* CaMnF$_6$ (space group P312): RPA@r2SCAN energy relative to the R$\bar{3}$ phase 3.96 meV per atom